First-principles data

r²SCAN+SOC run on YRhBi2 in P4/nmm finished: formation energy = -0.58 eV/atom
PET-MAD-S 1.6 (machine-learned potential) run on Y₆Au₄AlGa in I4/mmm finished: formation energy = -0.80 eV/atom
DFT (LDA) run on Zn₈N₄H₃F in C222 (remark: doubtful: it includes the strain energy of another functional's geometry) finished: formation energy = -0.20 eV/atom
DFT (LDA) run on YIn₆ in P4/nbm (remark: doubtful: it includes the strain energy of another functional's geometry) finished: formation energy = -0.18 eV/atom